DFT results

Calculations on monoclinic ordered Ba0.5Sr0.5Bi5 [C2/m] with PBEsol yield an average distance between Ba and its 14 nearest neighbours of 3.775 angstrom and an average distance between Sr and its 14 nearest neighbours of 3.730 angstrom.
Calculations on monoclinic Ba2SrPd6Sn3 [C2/m] with PBEsol yield an average distance between Ba and its 14 nearest neighbours of 3.552 angstrom and an average distance between Sr and its 14 nearest neighbours of 3.541 angstrom.